Within HSEsol, B2 MoAl is found to have a volume of 14.6 Å³/atom. Within PET-OMat-S (machine-learned potential), Hf2AlN3 in Immm is found to have a lowest optical phonon at the zone centre (negative if imaginary) of 132.5 cm⁻¹. Within GFN1-xTB (tight binding), delta′-dititanium nitride (-3% (100) biaxial strain) is found to have an energy relative to the unstrained cell of 11.55 meV/atom and a mean in-plane stress, positive in tension of -5.932 GPa. the rhodium nickel copper silicide RhNiCuSi in F-43m was studied in PET-OMat-S (machine-learned potential) (remark: without LO-TO splitting), where its highest zone-center phonon equals 265 cm-1. Within PBEsol, the lithium samarium sulfide LiSmS2 in R-3m (+2.25% shear deformation between [0001] and [11-20]) is found to have a mean distance to the nearest neighbour of 2.693 Å, a shortest distance from Li to its first shell of neighbours of 2.676 Å and a longest distance from Li to its first shell of neighbours of 2.760 Å. orthorhombic copper germanium selenide (+1% biaxial strain parallel to (001), zero out-of-plane strain) was studied in AM05, where its density of states within about 0.2 eV of the Fermi level equals 0.159 states/eV per atom. Cu2ZnSiSe2Te2 in C2 was studied in r²SCAN, where its formation energy equals -0.34 eV/atom. the Zr-Mo-Cu compound Zr2MoCu in P4/mmm was studied in r²SCAN, where its density of states within about 0.2 eV of the Fermi level equals 0.858 states/eV per atom and its mean Fermi velocity equals 3.778 10⁵ m/s. Within HSE06, the niobium aluminum gallium germanide Nb8AlGaGe2 in P422 is found to have a formation energy of -0.41 eV/atom. the barium zirconium titanium oxide Ba2ZrTiO6 in Fm-3m (uniaxial strain ε = +0.75% along [111]) was studied in TM, where its volume equals 13.8 Å³/atom. SrMg2Sb2 in I4/mmm was studied in SCAN, where its theoretical band gap equals 0.48 eV. Within HSE06, the Pt-Rh-Au compound PtRh4Au4 in I4/mmm (remark: doubtful) is found to have a density of states within about 0.4 eV of the Fermi level of 0.572 states/eV per atom and an energy of mixing from Pt5Au4 and Rh5Au4 in the I4/mmm structure of -67.73 meV/atom. Al2PSb in P-4m2 was studied in HSE06, where its theoretical smallest direct gap equals 1.240 eV. Within TPSS, chalcopyrite beryllium silicon nitride in I-42d is found to have a theoretical smallest direct gap of 3.559 eV. wurtzite beryllium sulfide in P6_3mc (-0.75% (11-20) biaxial strain) was studied in HSE06, where its theoretical smallest direct gap equals 6.222 eV. Within PBEsol, the In-Ga-Sn compound InGaSn2 in P4/mmm (remark: without LO-TO splitting) is found to have a highest zone-center phonon of 127 cm-1. Within TM, the strontium gadolinium oxide SrGdO4 in Cm (remark: doubtful: the cells may be in different spin or electronic states, so their differences needn't come from the stated change) is found to have a theoretical band gap of 0.00 eV. the W-Pt-Rh compound WPtRh in I4mm was studied in r²SCAN (remark: doubtful), where its electron-phonon coupling constant λ equals 0.489. Within PBEsol, the lutetium niobium vanadium silicide Lu4NbV3Si4 in I-42m (remark: doubtful: two programs disagree under PBEsol) is found to have a density of states within about 0.4 eV of the Fermi level of 0.799 states/eV per atom. SnMo3Se8 in R-3 was studied in PBEsol, where its elastic constant C13 equals 66.01 GPa, its elastic constant C33 equals 180.4 GPa, its elastic constant C44 equals 60.99 GPa, its largest spin moment on one atom equals 0.650 μB, its Poisson's ratio (Hill average) equals 0.267 and its longitudinal speed of sound in a polycrystal equals 4.882 km/s. Within r²SCAN+D3(BJ), C3BrN in P2_1/m (pressurized to 1 GPa) is found to have a volume of 17.1 Å³/atom. Within LDA, Y2AsN in P4/mmm is found to have a highest zone-centre vibration of the computed cell of 304.4 cm⁻¹. Experiment gives unstrained AgGaSe2 (I-42d) a band gap of 1.83 eV. AgGaSe2 in P-4m2 (+2.4% uniaxial strain along [110]) was studied in evGW0@r²SCAN, where its theoretical smallest direct gap equals 0.816 eV. Within PBEsol, Cu3AsTe4 in I-42m (uniaxial strain ε = +2% along [100]) is found to have a volume of 26.0 Å³/atom.